amorphous Si-Mg-O (cation ratio Si:Mg = 82:18) | r2SCAN+rVV10 (remark: a learned potential made the glass) | electronic dielectric constant 2.25 | static dielectric constant 4.68